According to r2SCAN, ordered In0.5Ga0.25Al0.25As (space group #38) has a formation energy from the elements of -0.45 eV per atom. At the PBEsol level, PtAuMoTa (space group #47) (remark: without LO-TO splitting) shows a highest optical phonon frequency at Γ of 201 cm-1. At the PBEsol level, ordered PtSi0.5Ge1.5 (space group #6) shows a longitudinal sound velocity vl (polycrystalline) of 4.601 km s⁻¹, a transverse wave speed cT in a polycrystalline solid of 2.403 km s⁻¹ and an elastic-constant Debye temperature TD of 311.3 K. According to PBEsol, ordered Cd0.5Hg0.25Mg0.25S0.25Se0.75 (space group #6) has an electron effective mass m* of 0.07 m_e. According to WC, ordered Ba0.5Sr0.5Au2 (space group #191) (remark: doubtful: it includes the strain energy of another functional's geometry) has a formation energy from the elements of -0.69 eV per atom. At the OFR2 level, Zn2SnO4 (dizinc stannate) (space group #65) shows an atomic volume of 11.7 A^3/atom. At the WC level, CoFeB (space group #46) shows a net magnetization of 1.01 μB/atom. According to PBEsol, Cu2Ti3 (space group #139) (under 8 GPa pressure) has an atomic volume of 13.6 A^3/atom. At the DD-PBE0 level, BiSrNa (space group #216) shows a computed minimum direct energy gap of 1.475 eV. According to r2SCAN, MnP-type nickel monogermanide (-3% biaxial (001) strain at constant perpendicular cell length) has a lowest zone-center optical phonon frequency (negative if imaginary) of 113.2 cm-1. According to vdW-DF2, Pd4Nb (space group #87) has a formation energy from the elements of -0.32 eV per atom. According to MS-B86bl, AlCuSeS (space group #8) has a DOS within ~0.4 eV of EF of 0.108 states/eV per atom.